DFT results

| Crystal | System | Functional | Remark | Charge-state transition level (0/-) under the CBM [eV] | Charge-state transition level (0/-) referenced to the VBM [eV] |
|---|---|---|---|---|---|
| low-density amorphous InGaZnO₄ (5.53 g/cm³) with one O atom replaced by N | oxygen position formerly bound to one gallium (1.87 Å) and three indium atoms (2.11, 2.24, 2.42 Å) | r2SCAN | a learned potential made the glass; not checked against measurements, and a related check on crystals missed; a single hole may be bound too weakly; one site in one model | 0.69 | 0.56 |